Formula, Space group, Case, Theory, Remark, Result
AuSnY, -, "(10-10)-oriented film, approx. thickness 8 Å, Ga instead of the outermost Sn", PBE, -, mean density of states in a window of roughly ±0.2 eV centred on E_F 0.569 states/eV per atom
low-temperature Ni3Sn2(100) surface, -, 14.1 Å thick layer, PBEsol, -, mean density of states in a window of roughly ±0.2 eV centred on E_F 0.706 states/eV per atom
ZrSnSSe3, Cm, "sheet, 1 layer", PBE+D3(BJ), -, mean density of states in a window of roughly ±0.2 eV centred on E_F 0.180 states/eV per atom
Cu2Sb-type AsMn2(001) surface, -, 19.0 Å thick layer, PBEsol, -, mean density of states in a window of roughly ±0.2 eV centred on E_F 0.917 states/eV per atom; spin polarization near the Fermi level -42.18 %; maximum site-projected spin moment 3.376 μB
ScGe, Cmcm, -, PBE, -, mean density of states in a window of roughly ±0.2 eV centred on E_F 0.516 states/eV per atom; average band velocity magnitude at E_F 4.411 10⁵ m/s
CoFe4(001) surface, I4/mmm, 21.4 Å thick layer, AM05, -, mean density of states in a window of roughly ±0.2 eV centred on E_F 0.875 states/eV per atom; spin polarization near the Fermi level -38.44 %; maximum site-projected spin moment 3.070 μB
CGe2Si3(11-20) surface, P3m1, 5.5 Å thick layer, AM05, -, mean density of states in a window of roughly ±0.2 eV centred on E_F 0.406 states/eV per atom
CdLi(10-10) surface, R-3m, 4.3 Å thick layer, PBEsol, doubtful, mean density of states in a window of roughly ±0.2 eV centred on E_F 0.503 states/eV per atom
HfV3(010) surface, Cmmm, 9.2 Å thick layer, PBEsol, -, mean density of states in a window of roughly ±0.2 eV centred on E_F 1.505 states/eV per atom
θ-TaN, P-6m2, "(11-20) surface, 5.9 Å film", PW91, -, mean density of states in a window of roughly ±0.2 eV centred on E_F 0.559 states/eV per atom
zinc-blende GaBi, F-43m, "(110) surface, 13.4 Å film", RPBE, doubtful, mean density of states in a window of roughly ±0.2 eV centred on E_F 0.045 states/eV per atom
AgAs2PtSr2(11-20) surface, P-6m2, 4.3 Å thick layer, PBEsol, -, mean density of states in a window of roughly ±0.2 eV centred on E_F 0.334 states/eV per atom
In, I-43d, "(001) surface, 3.9 Å film", LDA, -, mean density of states in a window of roughly ±0.2 eV centred on E_F 1.058 states/eV per atom
SiV, Amm2, -, PBEsol, -, mean density of states in a window of roughly ±0.2 eV centred on E_F 0.563 states/eV per atom; average band velocity magnitude at E_F 4.352 10⁵ m/s
CoGeNiSi(010) surface, Pmn2_1, 10.5 Å thick layer, r2SCAN, -, mean density of states in a window of roughly ±0.2 eV centred on E_F 0.655 states/eV per atom
HfTiGeSi3, C2, "(100) surface, 6.4 Å film", r2SCAN, -, mean density of states in a window of roughly ±0.2 eV centred on E_F 0.506 states/eV per atom
LaNi2Si(11-20) surface, R-3m, 6.0 Å thick layer, LDA, -, mean density of states in a window of roughly ±0.2 eV centred on E_F 0.997 states/eV per atom
FeCoNi, Imm2, "(100) surface, 6.0 Å film", optB88-vdW, -, mean density of states in a window of roughly ±0.2 eV centred on E_F 1.126 states/eV per atom; spin polarization near the Fermi level -53.95 %; maximum site-projected spin moment 2.779 μB
bct Sn, I4/mmm, -, PBEsol, -, mean density of states in a window of roughly ±0.2 eV centred on E_F 0.539 states/eV per atom; average band velocity magnitude at E_F 14.88 10⁵ m/s
CHfNZr(11-20) surface, R3m, 8.1 Å thick layer, PBEsol, -, mean density of states in a window of roughly ±0.2 eV centred on E_F 0.261 states/eV per atom
VS2, P-3m1, "sheet, 3 layers", r2SCAN, -, mean density of states in a window of roughly ±0.2 eV centred on E_F 0.673 states/eV per atom
PtNiSi2, Pmn21, "(100) surface, 10.6 Å film", PBEsol, -, mean density of states in a window of roughly ±0.2 eV centred on E_F 0.364 states/eV per atom
NZr(10-10) surface, P6_3/mmc, 11.0 Å thick layer, WC, -, mean density of states in a window of roughly ±0.2 eV centred on E_F 0.390 states/eV per atom
AuCuAl2, P21/m, "(001) surface, 6.3 Å film", LDA, doubtful, mean density of states in a window of roughly ±0.2 eV centred on E_F 0.382 states/eV per atom